Calculated properties

DFT (PBEsol) predicts that P on the Si site at the (111) twin boundary in MnP-type NiSi (solute concentration per unit boundary area: 0.88 nm⁻²) (remark: not checked against measurements) has a most-stable-site segregation energy, bulk NiSi same-site reference, negative when bound of -0.38 eV.